{"formula": "wurtzite aluminium nitride", "case": "Ni incorporated on the Al sublattice, charge +1, spin 1, about C3v symmetry, nucleus: N with 1 Ni at 1.89 Å and 3 Al at 1.90 to 1.94 Å, 1.89 Å from the atom with the most spin, mean of 3 alike", "xc": "hybrid DFT (HSE06)", "remark": "may be spin-contaminated", "isotropic ¹⁴N hfcc [MHz]": 11.1, "axial part b of the ¹⁴N hyperfine interaction (A∥ = a_iso + 2b) [MHz]": 4.37, "C_Q(¹⁴N) [MHz]": 1.80, "EFG asymmetry parameter η": 0.14, "net spin within the atom's Voronoi cell [electrons]": 0.195, "s-projected spin magnetization within the atom's PAW sphere [electrons]": 0.010}
{"formula": "cubic boron nitride (BN)", "sg": "F-43m, cubic", "case": "C-vacancy pair (C_B–V_B), charge -1, spin 1/2, about Cs symmetry, nucleus: N with 3 B at 1.47 to 1.48 Å, 2.75 Å from the atom with the most spin, mean of 2 alike", "xc": "DD-PBE0 on HSE06 geometries", "isotropic ¹⁴N hfcc [MHz]": 10.7, "axial part b of the ¹⁴N hyperfine interaction (A∥ = a_iso + 2b) [MHz]": 4.67, "C_Q(¹⁴N) [MHz]": -2.72, "net spin within the atom's Voronoi cell [electrons]": 0.082}
{"formula": "hexagonal gallium mononitride", "case": "Al-Cd pair (Al_Ga–Cd_Ga), charge 0, spin 1/2, about Cs symmetry, nucleus: N with 3 Ga at 1.90 to 1.92 Å and 1 Cd at 2.14 Å, 3.55 Å from the atom with the most spin, mean of 2 alike", "xc": "PBEsol on HSE06 geometries", "isotropic ¹⁴N hfcc [MHz]": 1.20, "axial part b of the ¹⁴N hyperfine interaction (A∥ = a_iso + 2b) [MHz]": 2.62, "C_Q(¹⁴N) [MHz]": -0.80, "net spin within the atom's Voronoi cell [electrons]": 0.051}